Simulation summary

Calculations on the (100) surface of YGe (Pnma) (11.8 Å film) with DFT (r2SCAN) yield a calculated band gap of 0.0 eV. In experiments on bulk YGe (Cmcm), the band gap is 0 eV (metallic, no gap).
With mBEEF, we obtain for Ru2PtNiAl4 (Pmm2) a calculated band gap of 0.0 eV.
Calculations on In6Ga2As4Sb3P (Fmm2) with MACE-MPA-0 (machine-learned potential) yield a shear modulus (Hill average) of 21.09 GPa, a Young's modulus (Hill average) of 55.29 GPa, a highest zone-centre vibration of the computed cell of 304.0 cm⁻¹, an energy of mixing from In3GaAs2Sb2 and In3GaAs2P2 in the Pmm2 structure of 3.266 meV/atom, a Poisson's ratio (Hill average) of 0.311 and a Vickers hardness (empirical estimate) of 3.184 GPa.
Calculations on the (110) Ti2MoPd surface (Fm-3m) (8.8 Å thin film) with DFT (r2SCAN) yield a density of states within about 0.2 eV of the Fermi level of 0.743 states/eV per atom.
Calculations on a neutral v(Pd) center in La2PdSi3 (P6/mmm) (24-atom simulation cell) with r²SCAN+SOC yield a density of states within about 0.4 eV of the Fermi level of 0.435 states/eV per atom.
Calculations on Sc4InBiO (P2_1/m) with DFT (r2SCAN) yield a density of states within about 0.4 eV of the Fermi level of 0.774 states/eV per atom.
Calculations on a neutral Pt(Pd) center in Pt4PdAu (P4/mmm) (24-atom simulation cell) with BEEF-vdW yield a density of states within about 0.4 eV of the Fermi level of 1.387 states/eV per atom.
Calculations on an In(Mg) center (site 1 of 3) in CaMg5As4 (P-3m1) (site fraction 1/35) with DFT (r2SCAN) yield a lattice constant a of 4.314 Å, a lattice constant c of 13.88 Å, a mean distance from the doped site to its 6 nearest neighbours of 3.012 Å and a change in volume per atom of 0.654 %.
Calculations on HfMoSi (P-62m) with DFT-PBEsol yield a volume of 16 Å³/atom.
With PET-MAD-S 1.6 (machine-learned potential), we obtain for GaIn4AsPSb3 (Pm) a longitudinal speed of sound in a polycrystal of 3.854 km/s, a transverse speed of sound in a polycrystal of 2.081 km/s and an elastic Debye temperature of 221.4 K.
Calculations on a neutral Sb vacancy (3-fold site) in a sheet of ScBiSb2Se6 (20-atom cell) with DFT (LDA) (remark: doubtful) yield a work function of 6.0 eV.
With DFT (r2SCAN), we obtain for Na substituting for Ni in Ba3NiO4 (R-3c) (1 in 4) (remark: doubtful: the run may have ended in a false, metastable or unconverged electronic or spin state) a largest spin moment on one atom of 1.494 μB.
With DFT (LDA), we obtain for a neutral v(Te) center (site 2 of 2) in Mo4SSe5Te2 (P3m1) (relative to the pure elements, supercell of 36 atoms) (remark: doubtful: it includes the strain energy of another functional's geometry) a defect formation energy of 2.5 eV.
Calculations on a neutral v(Sn) center in YAl4Sn (F-43m) (relative to the pure elements, supercell of 48 atoms) with DFT (r2SCAN) yield a defect formation energy of 0.9 eV.
With hybrid DFT (HSE06), we obtain for the (010) surface of K3Na2I5 (Immm) (6.8 Å film) a calculated band gap of 4.9 eV.
Calculations on a Pb(Ca) center (6-fold site) in Ca5Ir3O12 (P-62m) (site fraction 1/10) with vdW-DF2 yield a density of states within about 0.4 eV of the Fermi level of 0.512 states/eV per atom.
Calculations on a neutral Tl(Na) center (site 2 of 2) in Na2AgTlF6 (R3) (30-atom simulation cell) with hybrid DFT (HSE06) yield a calculated gap between filled and empty levels of 3.152 eV.
Calculations on the (010) surface of Sc6As5Se (C2/m) (11.5 Å film) with DFT-PBEsol yield a work function of 4.1 eV.
Calculations on a Cd(Au) center (10-fold site) in Au2Cu2Sn (I4mm) (site fraction 1/10) with DFT-PBEsol yield a density of states within about 0.4 eV of the Fermi level of 0.294 states/eV per atom.
Calculations on a Mn(Co) center in Co2AuS4 (I4_1/amd) (site fraction 1/8) with hybrid DFT (HSE06) yield a net spin moment of the cell of 2.201 μB and a largest spin moment on one atom of 3.319 μB.
Calculations on the (11-20) Sc2TeS surface (R3m) (7.5 Å thin film) with hybrid DFT (HSE06) (remark: doubtful) yield a work function of 3.4 eV.
With hybrid DFT (HSE06), we obtain for a neutral Ti interstitial in Hf3TiO8 (P-43m) (24-atom cell) a calculated widest gap near the Fermi level of 3.120 eV and a calculated gap between filled and empty levels of 1.296 eV.
Calculations on CoPd8 (I4/mmm) with DFT-PBEsol yield a density of states within about 0.4 eV of the Fermi level of 1.379 states/eV per atom, a spin polarisation near the Fermi level of -38.85 % and a largest spin moment on one atom of 2.174 μB.
With HSE12, we obtain for the (001) Mn5Ga6 surface (Immm) (5.9 Å thin film) a work function of 4.2 eV.
With DFT (LDA), we obtain for a Zn(Au) center in PdAu (C2/m) (site fraction 1/18) a density of states within about 0.4 eV of the Fermi level of 0.895 states/eV per atom.
Calculations on a neutral v(Ga) center (site 4 of 6) in Ga6N3P2As (Pm) (relative to the pure elements, supercell of 24 atoms) with PET-OMAD-S (machine-learned potential) yield a defect formation energy of 2.8 eV.
With hybrid DFT (HSE06), we obtain for the (100) In4GaNAs4 surface (I-4) (18.2 Å thin film) an ionization energy of 5.3 eV.
With DFT (r2SCAN), we obtain for the (001) PtPd8Sn2 surface (Immm) (5.9 Å thin film) a surface energy of 1.5 J/m2.
Calculations on the (010) La6Te3SeS2 surface (C2/m) (6.4 Å thin film) with DFT-PBEsol yield a density of states within about 0.2 eV of the Fermi level of 0.634 states/eV per atom.
Calculations on a neutral v(W) center (next to 3 S and 3 Se) in W3MoS6Se2 (P-6m2) (36-atom simulation cell) with r²SCAN+rVV10 (remark: doubtful) yield a net spin moment of the cell of 0.201 μB and a largest spin moment on one atom of 0.052 μB.
Calculations on a neutral Cs(K) center in CsKIn2Pb2 (P4mm) (relative to the pure elements, supercell of 24 atoms) with hybrid DFT (HSE06) (remark: doubtful: it includes the strain energy of another functional's geometry) yield a defect formation energy of 0.0 eV.
With BLYP, we obtain for a Cd(Na) center (site 2 of 2) in Na2TaBiO6 (R3) (site fraction 1/8) a substitution energy of 1.0 eV.